LuMoN₂ in R3̄m, #166 / PET-OMAD-S (machine-learned potential) / average volume per atom 10.9 Å3/atom
MgPd₄Ag₄ in I4/mmm, #139 / r2SCAN meta-GGA / ΔEf -0.20 eV atom⁻¹
Ta₃Re₄Si in Pmmm, #47 / HSE06 hybrid DFT / density of states N(E) averaged over approximately EF ± 0.2 eV 0.311 states/eV per atom
Nb₂Mo₅ in C2/m, #12, (001) in-plane biaxial strain of +1.5% / r2SCAN meta-GGA / lattice parameter a 10.26 Å / b 3.238 Å / lattice constant c 7.040 Å / D_calc 9.545 g/cc / average nearest-neighbor distance ⟨dNN⟩ 2.742 Å / shortest Mo–X distance (X in the first shell) 2.735 Å
TaTiIr₁₀ in Pmmm, #47, (001) in-plane biaxial strain of +2% / DFT-LDA / density of states N(E) averaged over approximately EF ± 0.4 eV 0.797 states/eV per atom
wurtzite germanium carbide / DFT (PBEsol) / lowest zone-center optical phonon frequency (negative if imaginary) 149.3 cm^-1 / mean high-frequency relative permittivity 7.955 / isotropically averaged refractive index n(λ → ∞) 2.821 / refractive index difference ne − no 0.060
Ba₇Y₃O₂ in Cmmm, #65 / DFT (PBEsol) / Debye temperature from elastic wave velocities 158.4 K
Li2MgI4 in Imma / r2SCAN meta-GGA / average electron effective mass 0.45 m_e
Gd3S2F4 in I4/mmm, +1.5% uniaxial strain along [001] / DFT (PBEsol) (remark: doubtful: the average over energy may be far from the value at the Fermi level itself, and can even change the other way) / density of states N(E) averaged over approximately EF ± 0.2 eV 2.544 states/eV per atom
KMnBiCl₆ in P312, #149, moments aligned ferromagnetically / WC / calculated band-gap energy 2.48 eV
Li₂CdGeS₃Te in Cm, #8 / HSE06 hybrid DFT / ΔEf -0.84 eV atom⁻¹
europium oxyiodide (EuOI) in P4/nmm, #129 / r2SCAN+D3(BJ) / density of states N(E) averaged over approximately EF ± 0.2 eV 0.834 states/eV per atom / spin polarization ratio near the Fermi energy 87.87 % / highest spin moment of any atom 5.996 μB
Pb₃HgS₄ in P4̄3m, #215 / r2SCAN meta-GGA (remark: doubtful: the gap is so narrow that the bands may be inverted) / mh* (harmonic average over directions) 0.825 m_e
InAl₄N₂P₃ in R3m, #160 / HSE06 hybrid DFT / calculated band-gap energy 0.64 eV
Hf₃VO₈ in R3̄m, #166 / AM05 / net spin moment 0.08 μB per atom
Mg4RhPd2Ag in R-3m / r2SCAN meta-GGA (remark: doubtful: two programs disagree under PBEsol) / RI at 193 nm 1.016
O1-nickel dioxide, initial structure: C2/m / r2SCAN+rVV10 / D_calc 5.237 g/cc / average nearest-neighbor distance ⟨dNN⟩ 1.861 Å / lattice parameter a 2.779 Å / lattice constant c 4.299 Å / minimum pair distance r_min around Ni sites 1.861 Å
C₆H₃F₃ in C2/c, #15 / HSE06+D3 / shortest H–X distance (X in the first shell) 1.080 Å / longest H bond length in the first coordination shell 1.081 Å
ordered WS₀.₅Se₁.₂₅Te₀.₂₅ in P3m1, #156 / GFN1-xTB (tight binding) / elastic stiffness coefficient c33 99.33 GPa / elastic stiffness coefficient c44 20.03 GPa / Poisson's ratio (Voigt–Reuss–Hill average) 0.210
C₈H₂Cl₄O₄ in C2/m, #12, at the lattice parameters of C₈H₂Br₄O₄ / rVV10 (remark: without LO-TO splitting) / highest-frequency Γ mode without LO–TO splitting 2862 cm^-1
Ni8AgAu3 in P-6m2 / DFT (PBEsol) / net spin moment 0.28 μB per atom
TaZnPd₆ in P6̄m2, #187 / r2SCAN meta-GGA / calculated band-gap energy 0.00 eV
Pd₇Cu in I4/mmm, #139 / optB88-vdW / density of states N(E) averaged over approximately EF ± 0.2 eV 1.472 states/eV per atom
alpha-cristobalite GeO2 in P41212 / WC / average electron effective mass 0.46 m_e